Calculated properties

Compound & Method & Remark & Rate per path of hopping in the easiest direction (25 °C) [s⁻¹] & Rate per path of hopping in the easiest direction (100 °C) [s⁻¹] & Rate per path of hopping in the easiest direction (250 °C) [s⁻¹] & Rate per path of hopping in the easiest direction (400 °C) [s⁻¹] \\
\hline
Co monomer on a monolayer of Al strained pseudomorphically to Ru(0001) & transition-state theory on PBEsol with r2SCAN+rVV10's prefactor & not checked against measurements; functionals disagree on its spin; the added element's arrangement is assumed & 1.2e+09 & 6.3e+09 & 4e+10 & 1.1e+11 \\
Mo monomer on Cu(111) with a quarter of the first-layer atoms replaced by Sb & transition-state theory on PBEsol with r2SCAN+rVV10's prefactor & not checked against measurements; functionals disagree on its spin; the added element's arrangement is assumed & 810000 & 1.5e+07 & 4.1e+08 & 2.6e+09 \\